Calculated properties

Ca2RhGe (Amm2) was studied in r2SCAN meta-GGA, where its width of hyperbolic range equals 0.45 eV and its mean interband ε2 from 800 to 2500 nm equals 17.